SiOH* dissociation to OH* + Si* at the (0001) surface of ruthenium was studied in RPBE//rev-vdW-DF2 (remark: not checked against measurements), where its reaction energy (each species adsorbed separately) equals 1.13 eV.
Within r²SCAN+rVV10//rev-vdW-DF2, the surface reaction CH3OH(ads) + F(ads) → CH3O(ads) + HF(ads) on Mo(321) (remark: not checked against measurements) is found to have a reaction energy (each species adsorbed separately) of 0.50 eV.
the reaction BN* → B* + N* on Si-terminated tetragonal MoSi2(112) was studied in rev-vdW-DF2 (remark: not checked against measurements; the surface itself rearranges; an adsorbed atom has sunk below the surface), where its reaction energy (each species adsorbed separately) equals -0.16 eV.
Within r²SCAN+rVV10//rev-vdW-DF2, the surface reaction WHF5(ads) + H(ads) → WF5(ads) + H2(ads) on W(110) (remark: this method puts whole depositions too far uphill) is found to have a reaction energy (each species adsorbed separately) of -0.03 eV.
Within r²SCAN+rVV10//rev-vdW-DF2, HN(CH3)2* → N(CH3)2* + H* on the Si-terminated C54-TiSi2(111) surface (remark: not checked against measurements) is found to have a reaction energy (each species adsorbed separately) of -0.25 eV.
CH2CHCHC_ad → CHCHCHC_ad + H_ad on Al-terminated γ-TiAl (110) was studied in r²SCAN+rVV10//rev-vdW-DF2 (remark: not checked against measurements; the slab's lower magnetic state isn't used), where its reaction energy (each species adsorbed separately) equals -0.77 eV.
Within r²SCAN+rVV10//rev-vdW-DF2, the elementary step TaNF3* → TaF3* + N* over the nitrogen-terminated (10-11) facet of ε-phase TaN (remark: this method puts whole depositions too far uphill) is found to have a reaction energy (each species adsorbed separately) of 0.95 eV.
The reaction N-H* + Ru(tmm)(CO)3 → N-Ru(CO)3(tmm·H)* (Ru(tmm)(CO)3 = tricarbonyl(trimethylenemethane)ruthenium) at a full inhibitor layer of butanoic acid (bound by nPrCOOH + NH2* → C4H7O2* + NH3; 4.3 per nm²), less one molecule per cell, on a-Si3N4 surface bearing 4.3 NH2 groups and 4.3 NH groups per nm² (1.16 nm² surface unit cell) was studied in HSE06-D3(BJ)//r²SCAN+rVV10 (remark: not checked against measurements; its edge-sharing tetrahedra may be unusually reactive; one patch of a glass that a learned potential made; the slab has a lower form), where its reaction energy (from the separated reactants to the adsorbed products) equals 1.54 eV.
the reaction Rh(C2H4)(acac)* → Rh(acac)* + C2H4* on Rh(111) (acac: acetylacetonate) was studied in RPBE//rev-vdW-DF2 (remark: this method puts whole depositions too far uphill), where its reaction energy (each species adsorbed separately) equals -0.10 eV.
the elementary step Al(CH3)Br2* + * → AlBr2* + CH3* on Al-terminated Al3Ta(110) was studied in r²SCAN+rVV10//rev-vdW-DF2 (remark: this method puts whole depositions too far uphill), where its reaction energy (each species adsorbed separately) equals 0.66 eV.
Within optB88-vdW//rev-vdW-DF2, CH2OH* dissociation to CHOH* + H* at the (211) surface of iridium (remark: not checked against measurements) is found to have a reaction energy (each species adsorbed separately) of -0.48 eV.
Within optB88-vdW//r²SCAN+rVV10, the reaction [C5H13O2Si]* + HfCl4 → Cl* + [C5H13O2Si]HfCl3* at a full inhibitor layer of trimethoxy(propyl)silane (bound by Si(nPr)(OMe)3 + H* → SiC5H13O2* + CH4O; 2.3 per nm²), less one molecule per cell, on hydroxylated m-ZrO2(-111) with 4.5 bridging OH/nm² (1.33 nm² surface unit cell) (remark: not checked against measurements; other bonds change too) is found to have a reaction energy (from the separated reactants to the adsorbed products) of -0.98 eV.
The reaction B-N + H2O → B-OH + H-N of one molecule with one B-N bond in amorphous SiBCN with 8% H (modelled as Si28B24N54C8H10) (at one 1.46 Å bond picked for a low transition state, with the attacked B bonded to 2 N and 1 C, and the leaving N to 1 B and 2 Si at angles of 109° and 114° to the bond) was studied in r²SCAN on r²SCAN+rVV10 geometries (remark: the same calculation in r2SCAN+rVV10 missed its lab check on reaction energies; the glass is a bond-switching model; this glass's gap and easiest reactions may be those of defects; the attacked bond doesn't fully break), where its reaction energy (from the free gas and the empty glass, negative if favourable) equals -0.75 eV.
Within RPBE//rev-vdW-DF2, SiH2I2* → SiH2I* + I* on Si-precovered Ni/Si-terminated NiSi(111) (2.6 Si/nm²) (1.16 nm² surface supercell) (remark: not checked against measurements) is found to have a reaction energy (each species adsorbed separately) of -0.97 eV.
Within rev-vdW-DF2, CH3N* → CH3* + N* on Al/Ni-terminated NiAl(110) (remark: not checked against measurements) is found to have a reaction energy (each species adsorbed separately) of 0.66 eV.
Within optB88-vdW//rev-vdW-DF2, MoO2Br* → MoO2* + Br* on the Si-terminated Mo3Si(110) surface (remark: this method puts whole depositions too far uphill) is found to have a reaction energy (each species adsorbed separately) of -0.12 eV.
Within optB88-vdW//r²SCAN+rVV10, the reaction [C5H13O2Si]* + Ru(tmm)(CO)3 → [C5H13O2Si]Ru(tmm)(CO)2* + CO (Ru(tmm)(CO)3 = tricarbonyl(trimethylenemethane)ruthenium) at a full inhibitor layer of trimethoxy(propyl)silane (bound by Si(nPr)(OMe)3 + H* → SiC5H13O2* + CH4O; 2.8 per nm²), less one molecule per cell, on amorphous SiO2 surface with an OH density of 4.1 nm⁻² (1.45 nm² surface unit cell) (remark: not checked against measurements; one patch of a glass that a learned potential made; the slab has a lower form) is found to have a reaction energy (from the separated reactants to the adsorbed products) of 0.69 eV and a reaction energy (from the separated reactants to the separated products) of 0.78 eV.